Simulation summary

1. amorphous InGaZnO4 of low density (5.53 g/cm³), In atom (bonded to 6 O; 3.78 Å from the defect) at interstitial H (charge -1; as H on metal; nearest metals Ga at 1.6 Å, In at 2.5 Å, In at 2.5 Å, Zn at 2.6 Å and Ga at 2.6 Å): r2SCAN (remark: such values missed their lab check, which had only other elements; a learned potential made the glass; usually not the lowest form at this charge) ¹¹⁵In NQCC (C_Q) 208 MHz, EFG asymmetry parameter η 0.47